HfPo (10-10) surface [P6₃/mmc], 6.4 Å thick by HSE => electron affinity 3.5 eV
HfTeSe₄, substitutional S impurity at the Se site (next to 2 Hf and 1 Te) in a sheet, 1 out of 24 by GGA-PBEsol => electron affinity 4.5 eV